Within DFT (PBEsol), a neutral hydrogen interstitial defect (H_i) in orthorhombic Mn2Zn5Ga (Pbam) (simulation box of 32 atoms) is found to have a density of electronic states g(E) within roughly 0.4 eV on either side of the Fermi level of 0.427 states/eV per atom, a spin polarization near EF of -6.48 %, a net spin magnetisation per cell of 19.54 μB and a largest local spin magnetic moment μ_spin of 2.698 μB. A neutral germanium vacancy (VGe) (site 5 of 5) in orthorhombic ordered Sn0.1Ge0.9 (Imm2) (simulation box of 30 atoms) was studied in GFN1-xTB (tight binding), where its density of electronic states g(E) within roughly 0.4 eV on either side of the Fermi level equals 0.327 states/eV per atom. Within HSEsol, an indium dopant on a palladium site (InPd) in Cu3Au-type PdCu3 (site fraction 1/8) (remark: doubtful) is found to have a density of electronic states g(E) within roughly 0.4 eV on either side of the Fermi level of 0.185 states/eV per atom. Within DFT (r2SCAN), neutral antisite antimony on the palladium sublattice (SbPd) (next to 3 Mg, 7 Pd and 2 Sb) in monoclinic MgPd4Sb (C2/m) (simulation box of 36 atoms) is found to have a density of electronic states g(E) within roughly 0.4 eV on either side of the Fermi level of 0.360 states/eV per atom. MgSc3O (Pm-3m) was studied in OFR2, where its density of electronic states g(E) within roughly 0.4 eV on either side of the Fermi level equals 0.667 states/eV per atom. Within HISS, tetragonal YB4 (P4/mbm) is found to have a density of electronic states g(E) within roughly 0.4 eV on either side of the Fermi level of 0.092 states/eV per atom. Within rVV10, monoclinic HfZrNb2S8 (C2/m) is found to have a density of electronic states g(E) within roughly 0.4 eV on either side of the Fermi level of 0.386 states/eV per atom. CoAuCu4Sn6 (P-3m1) was studied in DFT (r2SCAN), where its density of electronic states g(E) within roughly 0.4 eV on either side of the Fermi level equals 0.401 states/eV per atom, its shear modulus (VRH average) equals 42.01 GPa, its Hill-averaged Young's modulus equals 110.1 GPa, its elastic stiffness coefficient c11 equals 140.2 GPa, its elastic stiffness coefficient c12 equals 80.25 GPa and its elastic stiffness coefficient c13 equals 69.53 GPa. Within DFT-LDA, a rhodium dopant on a nickel site (RhNi) (14-fold site) in rhombohedral Ti3Ni4 (R-3) (site fraction 1/16) is found to have a density of electronic states g(E) within roughly 0.4 eV on either side of the Fermi level of 0.901 states/eV per atom. triclinic Ga3AlN2Sb2 (P1) was studied in DFT-LDA, where its density of electronic states g(E) within roughly 0.4 eV on either side of the Fermi level equals 0.190 states/eV per atom. Within HSEsol, monoclinic CaY2HfAs4 (P2/m) is found to have a density of electronic states g(E) within roughly 0.4 eV on either side of the Fermi level of 0.104 states/eV per atom. Within hybrid DFT (HSE06), a tungsten dopant on a molybdenum site (WMo) (14-fold site) in orthorhombic Mo4Cr3 (Cmmm) (site fraction 1/16) is found to have a density of electronic states g(E) within roughly 0.4 eV on either side of the Fermi level of 0.630 states/eV per atom.